Computed values

According to SevenNet-0 (machine-learned potential), Ba2ZrSnO6 (space group R-3, rhombohedral) has a highest zone-center phonon frequency of the computed cell of 725.8 cm-1.
At the rigid-ion Morse (force field) level, Mg2NiO3 (space group Immm, orthorhombic) ([100] axis strained uniaxially by -0.5%) shows a highest zone-center phonon frequency of the computed cell of 703.4 cm-1, an E_strain of 0.198 meV atom⁻¹ and a uniaxial stress σ (positive in tension) of -1.352 GPa.
At the SevenNet-l3i5 (machine-learned potential) level, Hf2SnO6 (space group P-31m) shows a highest zone-center phonon frequency of the computed cell of 699.2 cm-1.
According to HSEsol, Ba2TlTaO6 (space group Fm-3m) has a highest zone-center phonon frequency of the computed cell of 846.5 cm-1.
At the r2SCAN level, Ca5MgGe2O2 (space group Imm2) shows a highest zone-center phonon frequency of the computed cell of 399.1 cm-1.
According to HSE06+D3(BJ), ScBi3Se2Te4 (space group Pm) has a highest zone-center phonon frequency of the computed cell of 236.4 cm-1.
At the MACE-MPA-0 (machine-learned potential) level, α-tungstic oxide (space group P4/ncc, tetragonal) (+2% isotropic strain within the (001) plane) shows a highest zone-center phonon frequency of the computed cell of 1014 cm-1, an E_strain of 11.53 meV atom⁻¹ and an average in-plane normal stress (+ tensile, − compressive) of 7.537 GPa.
According to PET-OMAD-S (machine-learned potential), TiGe (space group Cmcm, orthorhombic) has a highest zone-center phonon frequency of the computed cell of 309.8 cm-1.
According to r2SCAN, BeAu2SiS4 (space group I-4, tetragonal) has a highest zone-center phonon frequency of the computed cell of 507.3 cm-1.
At the MACE-MPA-0 (machine-learned potential) level, NiRh3Al6 (space group Amm2, orthorhombic) shows a highest zone-center phonon frequency of the computed cell of 370.5 cm-1.
According to r2SCAN, BaSiClF5 (space group I4mm, tetragonal) has a highest zone-center phonon frequency of the computed cell of 741.9 cm-1.
According to PBEsol, ordered CdSe0.5S0.5 (space group P-4m2, tetragonal) has a highest zone-center phonon frequency of the computed cell of 270.7 cm-1 and a CdS–CdSe mixing energy (F-43m endmembers as reference) of 5.752 meV atom⁻¹.
At the PBEsol level, magnesium selenide (MgSe) (space group I-4m2, tetragonal) shows a highest zone-center phonon frequency of the computed cell of 300.7 cm-1.
According to r2SCAN, LaBiO2S (space group P21/m, monoclinic) has a highest zone-center phonon frequency of the computed cell of 459.8 cm-1.
According to LDA, LiCuIn2Se4 (space group I-42m) has a highest zone-center phonon frequency of the computed cell of 400.1 cm-1.
According to r2SCAN, TaIrCoAl (space group R3m, rhombohedral) (-2% isotropic strain within the (110) plane) has a highest zone-center phonon frequency of the computed cell of 336.3 cm-1, a largest atomic spin magnetic moment of 1.631 μ_B, an E_strain of 16.18 meV atom⁻¹ and an average in-plane normal stress (+ tensile, − compressive) of -9.389 GPa.
According to HSE06, ordered Cd0.75Hg0.25Se0.5S0.25Te0.25 (space group Cm, monoclinic) has a highest zone-center phonon frequency of the computed cell of 249.6 cm-1 and a Cd3HgSe3Te–Cd3HgS3Te mixing energy (Cm endmembers as reference) of 0.394 meV atom⁻¹.
At the r2SCAN level, AgF3 (space group R-3c) (on the lattice of CuF3) shows a highest zone-center phonon frequency of the computed cell of 560.2 cm-1.
At the PET-OMAD-S (machine-learned potential) level, Hf2AlSiGe (space group Cm, monoclinic) shows a highest zone-center phonon frequency of the computed cell of 430.4 cm-1 and a Hf2AlSi2–Hf2AlGe2 mixing energy (Immm endmembers as reference) of 4.213 meV atom⁻¹.
According to HSE06, CaLaPS (space group R3m, rhombohedral) has a highest zone-center phonon frequency of the computed cell of 278.3 cm-1.
According to PBEsol, BiAlO3 (space group Cm, monoclinic) has a highest zone-center phonon frequency of the computed cell of 748.1 cm-1.
At the r2SCAN level, GaZrN2 (space group C2/m, monoclinic) (remark: doubtful: the k-mesh, or the interpolation on it, may be too coarse) shows a highest zone-center phonon frequency of the computed cell of 579.8 cm-1.
At the MACE-MPA-0 (machine-learned potential) level, Rb2MnI4 (space group I4/mmm, tetragonal) (-0.75% isotropic strain within the (001) plane) shows a highest zone-center phonon frequency of the computed cell of 148.7 cm-1, an E_strain of 0.499 meV atom⁻¹ and an average in-plane normal stress (+ tensile, − compressive) of -0.240 GPa.
At the HSE06 level, Ca2SnSe2S2 (space group Pbam, orthorhombic) shows a highest zone-center phonon frequency of the computed cell of 305.7 cm-1 and a Ca2SnS4–Ca2SnSe4 mixing energy (Pbam endmembers as reference) of -25.70 meV atom⁻¹.